Computed values

Compound & System & Theory & Distance from Cl to Ga (the 4 nearest Ga) [Å] & Stretching force constant between Cl and Ga (the 4 nearest Ga) [eV/Å²] \\
\hline
zinc-blende gallium phosphide & P-site Cl, charge +2 & HSE06 & 2.66 & -0.4 \\